{"compound": "PbAl2ZrO6", "space_group": "R32", "method": "PBE", "directional harmonic mean hole mass ⟨1/mh*⟩⁻¹ [m0]": 1.361}
{"compound": "rhombohedral KNbO3", "space_group": "#160", "method": "PBEsol", "remark": "doubtful", "directional harmonic mean hole mass ⟨1/mh*⟩⁻¹ [m0]": 1.494}